At the LDA against the same mixture relaxed again level, Ti8GeSi7 (P-1) (compare: mixture) shows an energy above the competing phase assemblage in the local-density approximation of 4 meV/atom.
According to HSE06, Cu1 Ge1 In1 Se4 (I-4) has a calculated band gap of 1.73 eV. Experimentally, Cu1 Ge1 In1 Se4 (tetragonal) has a band gap of 1.3 eV.
According to r2SCAN, Ir2 Mn1 (Cmmm) has a ΔEf of -0.30 eV atom⁻¹.
At the r2SCAN level, dilithium metasilicate (Cmc2_1) shows an energy barrier for small-polaron hopping of holes of 0.25 eV.
At the r2SCAN level, a neutral S vacancy in Li1 S2 Sc1 (R-3m) shows a change in net magnetic moment per vacancy of 1.07 Bohr magnetons.
At the r2SCAN level, Ni1 P2 Zr2 (P6_3/mmc) shows a density of 6.27 g/cm³, an E_compound − E_competing phases of -45 meV/atom, an E_coh of 5.98 eV atom⁻¹ and a D(EF) of 0.16 per eV per atom.
At the the study of doping limits (r2SCAN, against HSE06's band edges) level, B3 aluminum monophosphide shows a CBM energy minus n-type Fermi-level pinning energy of -1.05 eV, a p-type Fermi level limit above Ev of -0.06 eV and a larger of the n-type and p-type doping limits of -0.06 eV.
At the r2SCAN level, Al4 Ge2 Ni1 Y2(116) (I4/mmm) (NSP calculation) shows a work function of 3.92 eV.